Simulation summary

| Formula | Space group | Method | Formation energy [eV per atom] |
|---|---|---|---|
| BiTaS4 | I41/a | MACE-MPA-0 (machine-learned potential) | -0.48 |
| Ta2Co2Ir3Rh | Fmmm | MACE-MPA-0 (machine-learned potential) | -0.50 |